Calculated properties

Crystal; Theory; Remark; D_0 [eV]
MoCl5 + CF3 dissociation channel of the isolated Mo(CF3)Cl5 molecule; PBE0-D3(BJ)//ωB97X-D3(BJ); not checked against measurements; 0.24